{"formula": "TiMn₃O₆", "sg": "R3, #146", "xc": "vdW-DF-cx", "remark": "doubtful", "effective mass of electrons [m₀]": 2.24}
{"formula": "β-K₂Hg₃Sn₂S₈", "xc": "r2SCAN+D3(BJ)", "effective mass of electrons [m₀]": 0.37}
{"formula": "CuAlI₃Br", "sg": "Cm, #8", "xc": "PBE+D3(BJ)", "effective mass of electrons [m₀]": 0.65}
{"formula": "Li₂IBr", "sg": "P4/mmm, #123", "xc": "r²SCAN", "effective mass of electrons [m₀]": 0.36}
{"formula": "BiPTa₂O₄S₄", "sg": "Cm, #8", "xc": "PBEsol", "effective mass of electrons [m₀]": 0.90}
{"formula": "Al₄TeSe₂S", "sg": "P3, #143", "case": "(0001) biaxial strain, ε = -1%", "xc": "PBE+D3(BJ)", "effective mass of electrons [m₀]": 0.49}
{"formula": "Hf₃SSe₅", "sg": "R3, #146", "xc": "SCAN", "effective mass of electrons [m₀]": 0.50}
{"formula": "Ga₂Al₃Sb₅", "sg": "Cm, #8", "case": "(001) biaxial strain, ε = -4.5%", "xc": "GLLB-SC", "effective mass of electrons [m₀]": 0.16}
{"formula": "Li₂TaNbO₆", "sg": "R3, #146", "xc": "RPBE", "remark": "doubtful", "effective mass of electrons [m₀]": 2.77}
{"formula": "WMoS3Se", "sg": "R3m", "case": "+3% biaxial strain in the (0001) plane, other dimensions held", "xc": "GFN1-xTB (tight binding)", "remark": "doubtful: the gap is so narrow that the bands may be inverted", "effective mass of electrons [m₀]": 0.72}
{"formula": "cubic perovskite SrSnO₃", "case": "+2% [111] uniaxial strain", "xc": "TPSS", "effective mass of electrons [m₀]": 0.19}
{"formula": "SiO2", "sg": "P6222", "xc": "RPBE+D3", "effective mass of electrons [m₀]": 0.53, "lab value": "SiO2 (amorphous): electron mass = 0.5 m_e (film, tunnelling effective mass, thermally grown thin oxide, Fowler-Nordheim tunnelling)"}
{"formula": "Ga₄P₂AsSb", "sg": "Pmm2, #25", "case": "(100) biaxial strain, ε = -2%", "xc": "PBE", "effective mass of electrons [m₀]": 0.05}
{"formula": "LiGaAsCl", "sg": "I2₁2₁2₁, #24", "xc": "rSCAN", "effective mass of electrons [m₀]": 0.51}
{"formula": "SnSi₄C₅", "sg": "I-4, #82", "xc": "GLLB-SC", "remark": "doubtful", "effective mass of electrons [m₀]": 0.33}
{"formula": "MgZnO₂", "sg": "Cm, #8", "case": "(100) biaxial strain, ε = +2%", "xc": "PBEsol", "effective mass of electrons [m₀]": 0.26}
{"formula": "PBr₃", "sg": "P6₃, #173", "xc": "r2SCAN+D3(BJ)", "remark": "doubtful", "effective mass of electrons [m₀]": 1.22}
{"formula": "Mo₄SSe₇", "sg": "Cm, #8", "case": "(100) biaxial strain, ε = +2.4%", "xc": "PBE+D3(BJ)", "effective mass of electrons [m₀]": 0.71}
{"formula": "Sc₃GaO₆", "sg": "R3, #146", "case": "(11-20) biaxial strain, ε = +3%", "xc": "revTPSS", "effective mass of electrons [m₀]": 1.64}
{"formula": "HfSiC₂", "sg": "P6₃mc, #186", "xc": "r²SCAN", "effective mass of electrons [m₀]": 0.35}
{"formula": "GeSiC₂", "sg": "P-4m2, #115", "case": "(001) biaxial strain, ε = -2.25%", "xc": "LDA", "effective mass of electrons [m₀]": 0.31}
{"formula": "Sc₂InGaO₆", "sg": "R3, #146", "case": "(0001) biaxial strain, ε = -2.25%", "xc": "GLLB-SC", "effective mass of electrons [m₀]": 0.52}
{"formula": "ScGa₂AlO₆", "sg": "R3, #146", "xc": "PBE", "effective mass of electrons [m₀]": 0.36}
{"formula": "Mn2BiCl", "sg": "P3m1", "xc": "PBE", "remark": "doubtful: the gap is so narrow that the bands may be inverted", "effective mass of electrons [m₀]": 0.26}